- GaAlPt$_{2}$Co$_{2}$Mn$_{2}$ [Pmn2$_{1}$, no. 31], 2 + 2 superlattice: PBEsol mean Ga–neighbor distance (8 nearest neighbors) 2.567 Å